First-principles data

## amorphous InGaZnO₄ generated with a cooling rate of 270 K/ps, Zn atom (neighbours O at 1.89, 2.06, 2.17 and 2.19 Å; nearest metal Zn at 2.96 Å; 4.45 Å from the defect) at an O vacancy (charge +1; the missing O was bonded to 3 In and 1 Ga; nearest metals In at 1.5 Å, In at 2.1 Å, In at 2.4 Å, Ga at 2.8 Å and In at 3.6 Å)
HSE06 on r²SCAN geometries results
remark: not checked against measurements; a learned potential made the glass; the isotropic part lacks core polarization; this form is never the stable one in HSE06
⁶⁷Zn isotropic hyperfine parameter A_iso: 16.7 MHz
smallest-magnitude principal value of the ⁶⁷Zn hyperfine tensor: 16.1 MHz
principal ⁶⁷Zn hyperfine coupling constant of intermediate magnitude: 16.4 MHz
⁶⁷Zn hyperfine principal value (largest in magnitude): 17.7 MHz